Relaxed structures from a DFT study of SiF4 adsorbed on Si-terminated PtSi(011) (axes b < a < c) precovered with 10.1 Si per nm²

They can include metastable forms and reference structures, such as a clean host or a free molecule. Learned potentials proposed many of the starting structures, and made any amorphous part.

A slab (F4Pt48Si65), relaxed in rev-vdW-DF2 with the first 48 atoms held:
117
Lattice="13.2958 0 0 -5.9615 11.8844 0 0 0 27.5" pbc="T T F"
Si 6.135 1.099 6
Si 12.101 1.52 6
Si 1.321 4.07 6
Si 7.286 4.491 6
Si -3.494 7.041 6
Si 2.472 7.462 6
Si 4.988 10.012 6
Si -2.342 10.433 6
Pt 3.877 0.831 6.859
Pt 8.06 2.352 6.859
Pt -0.938 3.802 6.859
Pt 3.245 5.323 6.859
Pt 7.544 6.773 6.859
Pt -1.569 8.294 6.859
Pt 2.729 9.744 6.859
Pt 6.912 11.265 6.859
Pt 10.164 0.376 7.21
Pt 1.167 1.826 7.21
Pt 5.35 3.347 7.21
Pt 9.648 4.797 7.21
Pt 0.535 6.318 7.21
Pt 4.834 7.768 7.21
Pt -4.279 9.289 7.21
Pt 0.019 10.739 7.21
Si 7.906 0.108 8.069
Si 10.422 2.658 8.069
Si 3.091 3.079 8.069
Si 5.607 5.629 8.069
Si -1.723 6.051 8.069
Si 0.793 8.601 8.069
Si 6.758 9.022 8.069
Si -4.021 11.572 8.069
Si 4.608 0.151 9.099
Si 7.124 2.701 9.099
Si -0.206 3.122 9.099
Si 2.31 5.672 9.099
Si 8.275 6.093 9.099
Si -2.505 8.643 9.099
Si 3.461 9.065 9.099
Si 5.977 11.615 9.099
Pt 0.567 0.984 9.958
Pt 4.866 2.433 9.958
Pt 9.049 3.955 9.958
Pt 0.051 5.405 9.958
Pt 4.234 6.926 9.958
Pt 8.533 8.376 9.958
Pt -0.58 9.897 9.958
Pt 3.719 11.347 9.958
Pt 6.973 0.459 10.336
Pt 11.156 1.998 10.275
Pt 2.17 3.45 10.28
Pt 6.338 4.949 10.28
Pt -2.642 6.414 10.279
Pt 1.547 7.937 10.275
Pt 5.839 9.393 10.283
Pt -3.286 10.912 10.332
Si 8.887 1.7 11.222
Si -1.907 4.256 11.211
Si 4.082 4.656 11.228
Si 6.575 7.216 11.178
Si -0.691 7.618 11.174
Si 1.77 10.199 11.229
Si 7.754 10.635 11.243
Si 2.879 1.302 11.257
Si -0.409 1.244 12.222
Si 5.431 1.635 12.219
Si 8.063 4.169 12.208
Si 0.689 4.695 12.217
Si 3.332 7.151 12.229
Si 9.216 7.63 12.2
Si -1.555 10.121 12.173
Si 4.407 10.614 12.22
Pt 10.599 1.029 12.892
Pt 1.455 2.566 12.903
Pt 5.784 3.893 12.895
Pt 9.972 5.477 12.891
Pt 1.063 6.969 12.937
Pt 5.262 8.467 12.938
Pt -3.785 9.906 13.024
Pt 0.299 11.401 13.006
Pt -1.668 7.846 13.41
Pt 7.902 1.982 13.535
Pt -1.238 3.555 13.517
Pt 3.126 4.959 13.538
Pt 7.237 6.354 13.48
Pt 2.565 9.449 13.496
Pt 6.709 10.944 13.535
Pt 3.456 0.59 13.622
Si 7.567 8.66 14.079
Si 0.226 9.183 14.338
Si 9.721 3.416 14.511
Si 2.766 11.713 14.509
Si 1.242 0.383 14.599
Si 3.981 2.785 14.558
Si -0.79 5.753 14.555
Si 4.959 6.279 14.554
Si 0.418 2.534 15.242
Si 6.281 2.958 15.243
Si 8.902 5.565 15.238
Si -1.031 11.282 15.166
Si 10.961 0.272 15.254
Si 1.49 6.018 15.271
Si 4.198 8.462 15.262
Si -2.665 9.308 15.298
Si -2.485 6.933 15.803
Si -5.005 10.126 15.812
Si 6.909 0.713 15.873
Si 2.288 3.875 15.94
Si 11.441 2.484 15.996
Si 6.655 5.236 15.98
Si 1.877 8.319 15.961
Si 5.843 10.119 16.002
F -0.345 4.983 18.27
F 10.391 4.821 18.617
Si -1.492 4.55 19.259
F -1.344 3.025 19.619
F -1.367 5.401 20.578

A slab (F4Pt48Si65), relaxed in rev-vdW-DF2 with the first 48 atoms held:
117
Lattice="13.2958 0 0 -5.9615 11.8844 0 0 0 27.5" pbc="T T F"
Si 6.135 1.099 6
Si 12.101 1.52 6
Si 1.321 4.07 6
Si 7.286 4.491 6
Si -3.494 7.041 6
Si 2.472 7.462 6
Si 4.988 10.012 6
Si -2.342 10.433 6
Pt 3.877 0.831 6.859
Pt 8.06 2.352 6.859
Pt -0.938 3.802 6.859
Pt 3.245 5.323 6.859
Pt 7.544 6.773 6.859
Pt -1.569 8.294 6.859
Pt 2.729 9.744 6.859
Pt 6.912 11.265 6.859
Pt 10.164 0.376 7.21
Pt 1.167 1.826 7.21
Pt 5.35 3.347 7.21
Pt 9.648 4.797 7.21
Pt 0.535 6.318 7.21
Pt 4.834 7.768 7.21
Pt -4.279 9.289 7.21
Pt 0.019 10.739 7.21
Si 7.906 0.108 8.069
Si 10.422 2.658 8.069
Si 3.091 3.079 8.069
Si 5.607 5.629 8.069
Si -1.723 6.051 8.069
Si 0.793 8.601 8.069
Si 6.758 9.022 8.069
Si -4.021 11.572 8.069
Si 4.608 0.151 9.099
Si 7.124 2.701 9.099
Si -0.206 3.122 9.099
Si 2.31 5.672 9.099
Si 8.275 6.093 9.099
Si -2.505 8.643 9.099
Si 3.461 9.065 9.099
Si 5.977 11.615 9.099
Pt 0.567 0.984 9.958
Pt 4.866 2.433 9.958
Pt 9.049 3.955 9.958
Pt 0.051 5.405 9.958
Pt 4.234 6.926 9.958
Pt 8.533 8.376 9.958
Pt -0.58 9.897 9.958
Pt 3.719 11.347 9.958
Pt 6.973 0.459 10.336
Pt 11.155 1.998 10.276
Pt 2.171 3.45 10.28
Pt 6.338 4.949 10.281
Pt -2.642 6.413 10.28
Pt 1.546 7.937 10.275
Pt 5.839 9.393 10.282
Pt -3.286 10.912 10.332
Si 8.888 1.7 11.223
Si -1.908 4.256 11.211
Si 4.082 4.657 11.229
Si 6.575 7.216 11.179
Si -0.692 7.619 11.175
Si 1.771 10.199 11.229
Si 7.754 10.635 11.243
Si 2.879 1.303 11.255
Si -0.409 1.245 12.222
Si 5.431 1.633 12.218
Si 8.064 4.17 12.209
Si 0.688 4.696 12.216
Si 3.332 7.151 12.23
Si 9.215 7.629 12.2
Si -1.556 10.121 12.173
Si 4.407 10.616 12.221
Pt 10.6 1.032 12.896
Pt 1.455 2.566 12.902
Pt 5.784 3.892 12.894
Pt 9.972 5.478 12.893
Pt 1.062 6.97 12.936
Pt 5.262 8.468 12.937
Pt -3.785 9.903 13.024
Pt 0.3 11.399 13.001
Pt -1.669 7.847 13.413
Pt 7.903 1.981 13.535
Pt -1.237 3.556 13.517
Pt 3.126 4.959 13.539
Pt 7.236 6.354 13.483
Pt 2.567 9.449 13.497
Pt 6.709 10.945 13.531
Pt 3.455 0.587 13.619
Si 7.565 8.662 14.08
Si 0.229 9.183 14.337
Si 9.723 3.415 14.512
Si 2.769 11.712 14.511
Si 1.242 0.384 14.598
Si 3.984 2.782 14.552
Si -0.791 5.754 14.554
Si 4.959 6.279 14.556
Si 0.413 2.533 15.242
Si 6.28 2.956 15.244
Si 8.899 5.564 15.237
Si -1.03 11.28 15.161
Si 10.964 0.28 15.258
Si 1.488 6.028 15.27
Si 4.202 8.464 15.261
Si -2.665 9.306 15.303
Si -2.485 6.929 15.811
Si -5 10.13 15.812
Si 6.909 0.711 15.871
Si 2.282 3.882 15.922
Si 11.44 2.496 16.012
Si 6.652 5.232 15.983
Si 1.88 8.328 15.964
Si 5.847 10.123 15.998
F 3.165 0.756 17.749
F 4.792 2.623 18.474
Si 3.588 1.717 18.928
F 2.362 2.608 19.35
F 4.04 0.84 20.154

A slab (F4Pt48Si65), relaxed in rev-vdW-DF2 with the first 48 atoms held:
117
Lattice="13.2958 0 0 -5.9615 11.8844 0 0 0 27.5" pbc="T T F"
Si 6.135 1.099 6
Si 12.101 1.52 6
Si 1.321 4.07 6
Si 7.286 4.491 6
Si -3.494 7.041 6
Si 2.472 7.462 6
Si 4.988 10.012 6
Si -2.342 10.433 6
Pt 3.877 0.831 6.859
Pt 8.06 2.352 6.859
Pt -0.938 3.802 6.859
Pt 3.245 5.323 6.859
Pt 7.544 6.773 6.859
Pt -1.569 8.294 6.859
Pt 2.729 9.744 6.859
Pt 6.912 11.265 6.859
Pt 10.164 0.376 7.21
Pt 1.167 1.826 7.21
Pt 5.35 3.347 7.21
Pt 9.648 4.797 7.21
Pt 0.535 6.318 7.21
Pt 4.834 7.768 7.21
Pt -4.279 9.289 7.21
Pt 0.019 10.739 7.21
Si 7.906 0.108 8.069
Si 10.422 2.658 8.069
Si 3.091 3.079 8.069
Si 5.607 5.629 8.069
Si -1.723 6.051 8.069
Si 0.793 8.601 8.069
Si 6.758 9.022 8.069
Si -4.021 11.572 8.069
Si 4.608 0.151 9.099
Si 7.124 2.701 9.099
Si -0.206 3.122 9.099
Si 2.31 5.672 9.099
Si 8.275 6.093 9.099
Si -2.505 8.643 9.099
Si 3.461 9.065 9.099
Si 5.977 11.615 9.099
Pt 0.567 0.984 9.958
Pt 4.866 2.433 9.958
Pt 9.049 3.955 9.958
Pt 0.051 5.405 9.958
Pt 4.234 6.926 9.958
Pt 8.533 8.376 9.958
Pt -0.58 9.897 9.958
Pt 3.719 11.347 9.958
Pt 6.973 0.458 10.336
Pt 11.156 1.998 10.275
Pt 2.17 3.45 10.281
Pt 6.338 4.949 10.28
Pt -2.642 6.413 10.279
Pt 1.547 7.937 10.275
Pt 5.839 9.393 10.283
Pt -3.286 10.912 10.332
Si 8.887 1.7 11.222
Si -1.907 4.256 11.211
Si 4.082 4.656 11.228
Si 6.575 7.216 11.178
Si -0.691 7.618 11.174
Si 1.77 10.199 11.229
Si 7.754 10.635 11.243
Si 2.879 1.302 11.257
Si -0.409 1.244 12.222
Si 5.431 1.635 12.219
Si 8.064 4.17 12.208
Si 0.689 4.695 12.216
Si 3.332 7.151 12.229
Si 9.216 7.63 12.2
Si -1.554 10.121 12.173
Si 4.407 10.614 12.22
Pt 10.599 1.029 12.892
Pt 1.456 2.566 12.903
Pt 5.784 3.893 12.895
Pt 9.972 5.477 12.891
Pt 1.063 6.969 12.937
Pt 5.263 8.467 12.938
Pt -3.784 9.906 13.023
Pt 0.299 11.402 13.006
Pt -1.667 7.846 13.411
Pt 7.903 1.982 13.535
Pt -1.238 3.555 13.517
Pt 3.126 4.959 13.538
Pt 7.238 6.354 13.48
Pt 2.565 9.449 13.496
Pt 6.709 10.944 13.535
Pt 3.456 0.59 13.622
Si 7.567 8.661 14.079
Si 0.227 9.183 14.338
Si 9.721 3.417 14.511
Si 2.766 11.713 14.509
Si 1.242 0.383 14.599
Si 3.981 2.785 14.558
Si -0.789 5.753 14.554
Si 4.959 6.279 14.554
Si 0.419 2.533 15.242
Si 6.281 2.957 15.243
Si 8.903 5.566 15.239
Si -1.031 11.282 15.166
Si 10.961 0.271 15.254
Si 1.49 6.018 15.271
Si 4.199 8.463 15.262
Si -2.666 9.307 15.297
Si -2.484 6.933 15.805
Si -5.005 10.126 15.813
Si 6.909 0.713 15.873
Si 2.289 3.875 15.94
Si 11.441 2.484 15.995
Si 6.655 5.235 15.98
Si 1.877 8.319 15.961
Si 5.843 10.119 16.004
F -0.343 4.962 18.283
F 10.393 4.806 18.636
Si -1.489 4.525 19.272
F -1.346 2.996 19.619
F -1.357 5.364 20.598

A slab (F4Pt48Si65), relaxed in rev-vdW-DF2 with the first 48 atoms held:
117
Lattice="13.2958 0 0 -5.9615 11.8844 0 0 0 27.5" pbc="T T F"
Si 6.135 1.099 6
Si 12.101 1.52 6
Si 1.321 4.07 6
Si 7.286 4.491 6
Si -3.494 7.041 6
Si 2.472 7.462 6
Si 4.988 10.012 6
Si -2.342 10.433 6
Pt 3.877 0.831 6.859
Pt 8.06 2.352 6.859
Pt -0.938 3.802 6.859
Pt 3.245 5.323 6.859
Pt 7.544 6.773 6.859
Pt -1.569 8.294 6.859
Pt 2.729 9.744 6.859
Pt 6.912 11.265 6.859
Pt 10.164 0.376 7.21
Pt 1.167 1.826 7.21
Pt 5.35 3.347 7.21
Pt 9.648 4.797 7.21
Pt 0.535 6.318 7.21
Pt 4.834 7.768 7.21
Pt -4.279 9.289 7.21
Pt 0.019 10.739 7.21
Si 7.906 0.108 8.069
Si 10.422 2.658 8.069
Si 3.091 3.079 8.069
Si 5.607 5.629 8.069
Si -1.723 6.051 8.069
Si 0.793 8.601 8.069
Si 6.758 9.022 8.069
Si -4.021 11.572 8.069
Si 4.608 0.151 9.099
Si 7.124 2.701 9.099
Si -0.206 3.122 9.099
Si 2.31 5.672 9.099
Si 8.275 6.093 9.099
Si -2.505 8.643 9.099
Si 3.461 9.065 9.099
Si 5.977 11.615 9.099
Pt 0.567 0.984 9.958
Pt 4.866 2.433 9.958
Pt 9.049 3.955 9.958
Pt 0.051 5.405 9.958
Pt 4.234 6.926 9.958
Pt 8.533 8.376 9.958
Pt -0.58 9.897 9.958
Pt 3.719 11.347 9.958
Pt 6.973 0.458 10.337
Pt 11.155 1.998 10.275
Pt 2.171 3.45 10.28
Pt 6.338 4.95 10.28
Pt -2.642 6.414 10.279
Pt 1.547 7.937 10.275
Pt 5.839 9.393 10.282
Pt -3.286 10.912 10.332
Si 8.888 1.7 11.222
Si -1.906 4.256 11.21
Si 4.082 4.657 11.228
Si 6.576 7.216 11.179
Si -0.692 7.618 11.175
Si 1.77 10.2 11.23
Si 7.754 10.635 11.243
Si 2.879 1.302 11.257
Si -0.409 1.245 12.221
Si 5.43 1.632 12.218
Si 8.063 4.17 12.208
Si 0.69 4.696 12.216
Si 3.332 7.151 12.229
Si 9.216 7.63 12.201
Si -1.554 10.121 12.174
Si 4.407 10.616 12.221
Pt 10.6 1.033 12.895
Pt 1.456 2.566 12.903
Pt 5.784 3.891 12.892
Pt 9.973 5.477 12.891
Pt 1.063 6.97 12.937
Pt 5.262 8.468 12.935
Pt -3.784 9.904 13.022
Pt 0.299 11.401 13.008
Pt -1.666 7.845 13.413
Pt 7.903 1.981 13.534
Pt -1.236 3.556 13.516
Pt 3.125 4.959 13.539
Pt 7.236 6.355 13.483
Pt 2.566 9.45 13.497
Pt 6.708 10.946 13.532
Pt 3.454 0.588 13.622
Si 7.565 8.662 14.081
Si 0.228 9.182 14.34
Si 9.725 3.414 14.509
Si 2.769 11.713 14.511
Si 1.24 0.385 14.597
Si 3.98 2.784 14.557
Si -0.787 5.754 14.554
Si 4.956 6.282 14.554
Si 0.416 2.535 15.243
Si 6.279 2.951 15.239
Si 8.905 5.564 15.233
Si -1.036 11.277 15.167
Si 10.963 0.283 15.257
Si 1.493 6.021 15.271
Si 4.202 8.466 15.262
Si -2.67 9.301 15.299
Si -2.483 6.928 15.815
Si -5.003 10.129 15.812
Si 6.906 0.707 15.87
Si 2.289 3.875 15.938
Si 11.442 2.498 16.01
Si 6.655 5.225 15.966
Si 1.881 8.322 15.963
Si 5.844 10.126 15.995
F 8.113 7.807 18.215
F 5.563 7.598 18.562
Si 6.977 7.347 19.209
F 7.155 5.826 19.565
F 7.091 8.202 20.527

A slab (F4Pt48Si65), relaxed in rev-vdW-DF2 with the first 48 atoms held:
117
Lattice="13.2958 0 0 -5.9615 11.8844 0 0 0 27.5" pbc="T T F"
Si 6.135 1.099 6
Si 12.101 1.52 6
Si 1.321 4.07 6
Si 7.286 4.491 6
Si -3.494 7.041 6
Si 2.472 7.462 6
Si 4.988 10.012 6
Si -2.342 10.433 6
Pt 3.877 0.831 6.859
Pt 8.06 2.352 6.859
Pt -0.938 3.802 6.859
Pt 3.245 5.323 6.859
Pt 7.544 6.773 6.859
Pt -1.569 8.294 6.859
Pt 2.729 9.744 6.859
Pt 6.912 11.265 6.859
Pt 10.164 0.376 7.21
Pt 1.167 1.826 7.21
Pt 5.35 3.347 7.21
Pt 9.648 4.797 7.21
Pt 0.535 6.318 7.21
Pt 4.834 7.768 7.21
Pt -4.279 9.289 7.21
Pt 0.019 10.739 7.21
Si 7.906 0.108 8.069
Si 10.422 2.658 8.069
Si 3.091 3.079 8.069
Si 5.607 5.629 8.069
Si -1.723 6.051 8.069
Si 0.793 8.601 8.069
Si 6.758 9.022 8.069
Si -4.021 11.572 8.069
Si 4.608 0.151 9.099
Si 7.124 2.701 9.099
Si -0.206 3.122 9.099
Si 2.31 5.672 9.099
Si 8.275 6.093 9.099
Si -2.505 8.643 9.099
Si 3.461 9.065 9.099
Si 5.977 11.615 9.099
Pt 0.567 0.984 9.958
Pt 4.866 2.433 9.958
Pt 9.049 3.955 9.958
Pt 0.051 5.405 9.958
Pt 4.234 6.926 9.958
Pt 8.533 8.376 9.958
Pt -0.58 9.897 9.958
Pt 3.719 11.347 9.958
Pt 6.973 0.458 10.339
Pt 11.156 1.998 10.274
Pt 2.17 3.45 10.28
Pt 6.338 4.949 10.281
Pt -2.642 6.414 10.279
Pt 1.547 7.937 10.275
Pt 5.839 9.393 10.283
Pt -3.285 10.912 10.332
Si 8.888 1.7 11.222
Si -1.906 4.255 11.21
Si 4.081 4.657 11.229
Si 6.575 7.216 11.179
Si -0.691 7.619 11.173
Si 1.768 10.2 11.231
Si 7.754 10.635 11.244
Si 2.878 1.302 11.256
Si -0.408 1.243 12.222
Si 5.429 1.633 12.217
Si 8.063 4.17 12.208
Si 0.69 4.696 12.216
Si 3.333 7.151 12.23
Si 9.216 7.629 12.199
Si -1.552 10.123 12.175
Si 4.407 10.615 12.22
Pt 10.601 1.03 12.893
Pt 1.455 2.566 12.903
Pt 5.784 3.891 12.893
Pt 9.973 5.477 12.89
Pt 1.064 6.97 12.937
Pt 5.262 8.468 12.938
Pt -3.784 9.902 13.021
Pt 0.3 11.407 13.018
Pt -1.667 7.844 13.409
Pt 7.907 1.984 13.534
Pt -1.237 3.556 13.516
Pt 3.126 4.96 13.539
Pt 7.236 6.353 13.482
Pt 2.565 9.449 13.495
Pt 6.709 10.945 13.537
Pt 3.451 0.588 13.621
Si 7.566 8.66 14.078
Si 0.227 9.18 14.338
Si 9.724 3.416 14.508
Si 2.767 11.712 14.512
Si 1.242 0.381 14.602
Si 3.98 2.784 14.555
Si -0.788 5.753 14.554
Si 4.959 6.279 14.556
Si 0.424 2.534 15.243
Si 6.28 2.955 15.239
Si 8.902 5.564 15.234
Si -1.048 11.269 15.168
Si 10.962 0.279 15.258
Si 1.492 6.02 15.271
Si 4.201 8.463 15.261
Si -2.675 9.296 15.297
Si -2.483 6.925 15.809
Si -5.009 10.124 15.815
Si 6.894 0.7 15.851
Si 2.292 3.877 15.941
Si 11.45 2.493 15.998
Si 6.655 5.231 15.982
Si 1.879 8.321 15.961
Si 5.841 10.123 16.003
F 8.507 2.982 18.148
F 10.148 4.91 18.649
Si 9.491 3.596 19.216
F 10.604 2.546 19.584
F 8.673 3.954 20.513
